When HgZn4Se5 (I-4) is calculated with HSE06 with spin-orbit coupling where it matters, averaged at 300 K, over all directions, the direction-averaged hole mass from HSE06 is 0.64 m0.

When RhSbAs (P2_1/c, no. 14) is calculated with HSE06 with spin-orbit coupling where it matters, averaged at 300 K, over all directions, the direction-averaged hole mass from HSE06 is 0.37 m0.

We ran HSE06 with spin-orbit coupling where it matters, averaged at 300 K, over all directions on Ag3GeP7 (P21/m) and found that its direction-averaged hole mass from HSE06 is 0.59 m0.

We ran HSE06 with spin-orbit coupling where it matters, averaged at 300 K, over all directions on ZnGaPS (R3m, no. 160) and found that its direction-averaged hole mass from HSE06 is 0.53 m0.

When stannite CuZn2InS4 is calculated with HSE06 with spin-orbit coupling where it matters, averaged at 300 K, over all directions, the direction-averaged hole mass from HSE06 is 0.85 m0.

When ordered CdTe0.25Se0.75 (I-42m, no. 121) (carriers: holes) is calculated with HSE06 with spin-orbit coupling where it matters, averaged at 300 K, over all directions, the direction-averaged hole mass from HSE06 is 0.69 m0.

We ran HSE06 with spin-orbit coupling where it matters, averaged at 300 K, over all directions on MgSn2O5 (Cmcm, no. 63) (carriers: holes) and found that its direction-averaged hole mass from HSE06 is 1.62 m0.

We ran HSE06 with spin-orbit coupling where it matters, averaged at 300 K, over all directions on TlAgS (Pnma, no. 62) and found that its direction-averaged hole mass from HSE06 is 0.75 m0.

When BeTe (F-43m, no. 216) is calculated with HSE06 with spin-orbit coupling where it matters, averaged at 300 K, over all directions, the direction-averaged hole mass from HSE06 is 0.39 m0.

We ran HSE06 with spin-orbit coupling where it matters, averaged at 300 K, over all directions on ordered Hg0.2Zn0.8S (R3m, no. 160) and found that its direction-averaged hole mass from HSE06 is 1.63 m0.

When AgCu3In4Te8 (P1, no. 1) is calculated with HSE06 with spin-orbit coupling where it matters, averaged at 300 K, over all directions, the direction-averaged hole mass from HSE06 is 0.43 m0.

We ran HSE06 with spin-orbit coupling where it matters, averaged at 300 K on ordered CuInSe0.5S1.5 (C2, no. 5) (carriers: holes) and found that its direction-averaged hole mass from HSE06 is 0.89 m0.